DFT results

Calculations on Fe$_4$HfP$_{12}$ (Im$\bar{3}$) with r2SCAN yield a shear modulus of 134 GPa and a Young's modulus of 318 GPa.
With r2SCAN, we obtain for Al3BO6 (Pnma) a shear modulus of 149 GPa and a Young's modulus of 368 GPa.
With r2SCAN, we obtain for CsBiSc2O6 (R-3) a shear modulus of 24 GPa and a Young's modulus of 62 GPa.
With r2SCAN, we obtain for Y$_3$C$_2$ (P$\bar{3}$m1) a shear modulus of 29 GPa and a Young's modulus of 74 GPa.
With LDA, we obtain for SnGaSr (P6$_3$mc) a shear modulus of 32 GPa and a Young's modulus of 79 GPa.
Calculations on Ca$_2$AgNi$_2$V$_2$O$_{12}$As (I4$_1$/acd) with r²SCAN+U yield a shear modulus of 54 GPa and a Young's modulus of 141 GPa.
Calculations on NiReTaB$_2$ (Imm2) with PBEsol yield a shear modulus of 182 GPa and a Young's modulus of 461 GPa.
With r2SCAN, we obtain for EuBaF$_4$ (P2$_1$/m) a shear modulus of 21 GPa and a Young's modulus of 57 GPa.
Calculations on TiLaSrN$_3$ (C2/c) with r2SCAN yield a shear modulus of 50 GPa and a Young's modulus of 129 GPa.
With r2SCAN, we obtain for Ta$_4$Ba$_3$KO$_{12}$ (Im$\bar{3}$m) a shear modulus of 112 GPa and a Young's modulus of 283 GPa.
With r²SCAN+U, we obtain for Hg$_3$CuO$_4$ (P2$_1$/c) a shear modulus of 22 GPa and a Young's modulus of 60 GPa.
Calculations on brannerite cadmium metavanadate with r²SCAN+D4 yield a shear modulus of 48 GPa and a Young's modulus of 124 GPa.
Calculations on BeSbAs (P4$_1$2$_1$2) with r2SCAN yield a shear modulus of 41 GPa and a Young's modulus of 100 GPa.
Calculations on BiMg$_2$BaSb (Pnma) with r2SCAN yield a shear modulus of 20 GPa and a Young's modulus of 51 GPa.
With r²SCAN+rVV10, we obtain for DySi3O (#11) a shear modulus of 35 GPa and a Young's modulus of 93 GPa.
Calculations on (Se6)(Te3Se3) (R3) with r²SCAN+rVV10 yield a shear modulus of 10 GPa and a Young's modulus of 25 GPa.
With r²SCAN+rVV10, we obtain for BiBa$_2$H$_2$ (I4/mmm) a shear modulus of 15 GPa and a Young's modulus of 38 GPa.
Calculations on ordered In$_{0.5}$Ga$_{0.5}$S (Pmn2$_1$) with r²SCAN+rVV10 yield a shear modulus of 26 GPa and a Young's modulus of 63 GPa.
Calculations on IrY$_2$O$_6$ (P2$_1$/c) with r2SCAN yield a shear modulus of 40 GPa and a Young's modulus of 100 GPa.
Calculations on ordered Hf$_{0.5}$Ti$_{0.5}$NiGe (P$\bar{4}$m2) with r2SCAN yield a shear modulus of 93 GPa and a Young's modulus of 233 GPa.
Calculations on Sr7LaO8 (Fm-3m) with r²SCAN+rVV10 yield a shear modulus of 62 GPa and a Young's modulus of 154 GPa.
Calculations on Ti$_5$Ge$_3$ (P6$_3$/mcm) with r2SCAN yield a shear modulus of 89 GPa and a Young's modulus of 220 GPa.
Calculations on Fe$_7$Te$_6$ (Cmm2) with r2SCAN yield a shear modulus of 19 GPa and a Young's modulus of 47 GPa.
Calculations on Fe8Co7Cu (Pm-3m) with r2SCAN yield a shear modulus of 105 GPa and a Young's modulus of 268 GPa.
Calculations on ZrHfMg (I4mm) with r2SCAN yield a shear modulus of 39 GPa and a Young's modulus of 97 GPa.
Calculations on Ti$_4$Hg$_3$PbO$_{12}$ (R$\bar{3}$) with r²SCAN+rVV10 yield a shear modulus of 76 GPa and a Young's modulus of 198 GPa.
With r2SCAN, we obtain for Y$_4$P$_2$S (R$\bar{3}$m) a shear modulus of 39 GPa and a Young's modulus of 99 GPa.
With r2SCAN, we obtain for ordered Hf$_{1.5}$Ti$_{0.5}$Ni (Fd$\bar{3}$m) a shear modulus of 57 GPa.
Calculations on BaPr3Cu4 (Pmmm) with r²SCAN+rVV10 yield a shear modulus of 12 GPa and a Young's modulus of 32 GPa.
With r²SCAN+rVV10, we obtain for Al$_3$ScC$_3$ (P6$_3$/mmc) a shear modulus of 152 GPa and a Young's modulus of 355 GPa.
Calculations on Al$_2$MgSc (P3m1) with r²SCAN+rVV10 yield a shear modulus of 39 GPa and a Young's modulus of 101 GPa.
Calculations on GaP (gallium monophosphide) (P6$_3$/mmc) with r2SCAN yield a shear modulus of 32 GPa and a Young's modulus of 87 GPa. Experimentally, GaP (F-43m) has a shear modulus of 56 GPa (polycrystal, 298 K). Experimentally, GaP (zincblende, F-43m) has a Young's modulus of 142.9 GPa (isotropic polycrystal average).